According to r2SCAN+rVV10, ZrCp(NMe2)3 adsorbed on bare Mo(110) (coverage 0.89 per nm², intact) has a d_min(N_ads-Mo_surf) of 2.26 angstrom, a maximum change in Zr–N bond length upon adsorption of 0.179 angstrom, a maximum change in Zr–C bond length upon adsorption of 0.100 angstrom and a maximum change in C–H bond length upon adsorption of 0.029 angstrom.